Simulation summary

clean rutile TiO2(110), surface O atom (bonded to 2 Ti, and to Ti of the adsorbate; level with the adsorbate-free surface's top heavy atom; one of 2 alike) beside the adsorbed product of the step TiCl4 → TiCl3* + Cl*, 0.87 nm⁻² coverage; r2SCAN+rVV10 (remark: the product may have lower forms); minimum bond distance r_min(O–Ti): 1.99 Å; O-Ti bond length (max): 2.04 Å; oxygen–titanium bond distance to the adsorbate: 1.89 Å